Calculations on the In-N pair (In_Hf–N_O) in monoclinic HfO2 (charge -1, spin 1/2, on the O site with 3 Hf at a mean 2.08 Å, about C1 symmetry, nucleus: O with 3 Hf at 2.04 to 2.15 Å, 2.77 Å from the atom with the most spin) with r2SCAN on HSE06 geometries (remark: this charge is never the stable one; in a test radical the isotropic part was over 25% off the all-electron value) yield a ¹⁷O hyperfine coupling (A_xx + A_yy + A_zz)/3 of -15.2 MHz and an A_dip(¹⁷O) (A∥ = A_iso + 2A_dip) of -6.44 MHz.

Calculations on Pd incorporated on the Al sublattice (Pd_Al) in corundum (Al2O3) (charge -1, spin 1, about C3 symmetry, nucleus: O with 4 Al at 1.85 to 1.99 Å, 4.77 Å from the atom with the most spin, mean of 3 alike) with r2SCAN on HSE06 geometries (remark: in a test radical the isotropic part was over 25% off the all-electron value) yield a ¹⁷O hyperfine coupling (A_xx + A_yy + A_zz)/3 of -1.60 MHz and an A_dip(¹⁷O) (A∥ = A_iso + 2A_dip) of -0.54 MHz.

Calculations on the Ge-F pair (Ge_Zr–F_i) in monoclinic ZrO2 (charge 0, spin 1/2, about C1 symmetry, nucleus: O with 1 O at 2.07 Å and 3 Zr at 2.10 to 2.16 Å, 2.07 Å from the atom with the most spin) with DD-PBE0 on HSE06 geometries (remark: a lower, rearranged state exists) yield a ¹⁷O hyperfine coupling (A_xx + A_yy + A_zz)/3 of -49.2 MHz, an A_dip(¹⁷O) (A∥ = A_iso + 2A_dip) of -60.8 MHz, an oxygen-17 quadrupole coupling constant (QCC) of -4.06 MHz and a Voronoi atomic spin population ρ of 0.363 electrons.